Task: estimate the r²SCAN result for tetragonal Zr<sub>4</sub>Tc (space group I4/m, #87).
Answer: formation energy from the elements -0.20 eV per atom